First-principles data

* V<sub>2</sub>CO in No. 166, under 3 GPa: PET-OMat-S (machine-learned potential) volume 9.8 Å³ per atom